Simulation summary

- B_Si substitutional defect at the Σ11 (113) symmetric [1-10]-tilt grain boundary in fluorite NiSi2, solute coverage of one atom per 0.72 nm²: RPBE (remark: not checked against measurements; the solute relaxes over 1 Å off that site) segregation energy at the most stable site, relative to a substitutional site in bulk NiSi2 (negative = favorable segregation) -1.09 eV
- S substituting for Si at the metastable form of the coincidence interface of Si-terminated NiSi2(111) with O-terminated α-quartz SiO2(0001), substitution at the most open Si site, coverage one solute per 0.88 nm², 7 and 4 surface cells matched, relative rotation 19.1°, SiO2 strained 2.4% and 2.4%: r²SCAN (remark: not checked against measurements; an idealized interface, with no sites tried inside the SiO2; the partner has distorted; the clean interface may be only metastable; the two sides sheared, so it depends on the coverage) segregation energy relative to a substitutional site in bulk NiSi2 (negative = favorable segregation) -1.88 eV